Simulation summary

Task: estimate the r2SCAN shifted to the HSE06 gap result for hexagonal Na2OsO4 (space group P-62m, hexagonal).
Answer: computed absorption onset relative to the band gap 0.16 eV, direct absorption onset at α = 10 μm⁻¹ 3.89 eV, absorption coefficient at 589 nm from direct transitions 7.0 per μm and ideal solar cell efficiency η (thickness L = 0.5 μm, direct absorption) 19.3 %

Task: estimate the r2SCAN shifted to the HSE06 gap result for monoclinic Y2BiH3 (space group C2/m, monoclinic).
Answer: computed absorption onset relative to the band gap 0.35 eV, direct absorption onset at α = 10 μm⁻¹ 1.28 eV, absorption coefficient at 589 nm from direct transitions 33 per μm and ideal solar cell efficiency η (thickness L = 0.5 μm, direct absorption) 4.4 %